Calculated properties

Q: What does r2SCAN+rVV10 give for HoSmTl2S4 (P2/m)?
A: The CB effective mass me* at 7° from the a* direction is 0.87 m_0, the me*[010] is 1.1 m_0 and the electron m* at 7° relative to the c axis is 1.1 m_0.

Q: What does r2SCAN meta-GGA give for RhPTe (Pbca)?
A: The me*[010] is 0.57 m_0, the electron effective mass me* along the c direction is 1.8 m_0 and the electron effective mass along [100] is 2.0 m_0.

Q: What does r2SCAN+U give for Os2NiSr3O9 (P-3m1)?
A: The in-plane (ab) electron effective mass is 7.0 m_0.

Q: What does r2SCAN+rVV10 give for B17H17S2 (P-1)?
A: The electron effective mass me* at 20° from the (001) normal is 3.0 m_0, the me* at 5° from b is 5.0 m_0 and the electron effective mass me* at 32° from a is 29 m_0.